Simulation summary

crystal  symmetry  system  method  remark  result
chalcopyrite ZnSiAs2  I-42d  As on Si's site  r2SCAN with HSE06 band edges  -  unpaired electron number in the q = +1 state 0.00; unpaired electron number in the q = 0 state 1; unpaired electron number in the q = -1 state 0.00
Se0.875Fe0.125O2  P42/mbc  random alloy  r2SCAN+rVV10  The cell didn't keep the structure that is given, since its atoms moved up to 1.5 Å from their sites and it was strained by 6%, so its values are those of a distorted form  average sphere-integrated spin moment magnitude per Fe atom 2.99 Bohr magnetons
Rb2NaHoF6  I4/m  vacant rubidium site (Va_Rb)  r2SCAN with HSE06 band edges  further charges may be stable  ZPL of the conduction-band-to-defect transition (initial charge state 0) 6.39 eV; reorganisation energy λ for electron capture by a centre of charge 0 2.96 eV; ⟨ħω⟩ (e⁻ capture, initial q = 0) 46 meV; lower-bound estimate of the Huang–Rhys parameter S for electron trapping in charge state 0 64.9; classical electron capture barrier for charge state 0 1.00 eV; emission peak energy for radiative electron capture in charge state 0 3.43 eV
BiAs0.5V0.5O4  I41/a  substitutionally disordered alloy  r²SCAN  -  heat of formation -1.77 eV per atom